Calculated properties

monoclinic Ca3Cl6Hg3O6PbSn2 in Cm, no. 8 by HSE06 => energy of mixing from CaPbHgO2Cl2 and CaSnHgO2Cl2 in the Cm structure -4.140 meV/atom